Computed values

ωB97M-V//ωB97X-D3(BJ) run on gaseous Pd(PF3), name: (trifluorophosphine)palladium (remark: not checked against measurements) finished: ionisation energy (vertical) = 8.76 eV, IP_ad = 8.40 eV, EA (vertical) = 0.40 eV, adiabatic EA = 0.52 eV, E(neutral) − E(anion) at the anion's equilibrium geometry = 0.60 eV
PBE0-D3(BJ)//ωB97X-D3(BJ) run on gaseous MoH2Cl, name: chlorodihydridomolybdenum (remark: not checked against measurements) finished: ionisation energy (vertical) = 8.97 eV, adiabatic IP (cation undergoes rearrangement) = 8.05 eV, EA (vertical) = 1.19 eV, adiabatic EA = 1.93 eV, E(neutral) − E(anion) at the anion's equilibrium geometry = 2.64 eV
r²SCAN-D4//ωB97X-D3(BJ) run on gaseous Me2SO2, name: dimethyl sulfone (remark: this method's mean absolute error is over its lab check's limit) finished: ionisation energy (vertical) = 10.46 eV
CCSD(T)//ωB97X-D3(BJ) run on gaseous MoMe, name: methylmolybdenum (remark: not checked against measurements) finished: ionisation energy (vertical) = 7.38 eV, IP_ad = 7.36 eV, EA (vertical) = 0.60 eV, adiabatic EA = 0.63 eV, E(neutral) − E(anion) at the anion's equilibrium geometry = 0.61 eV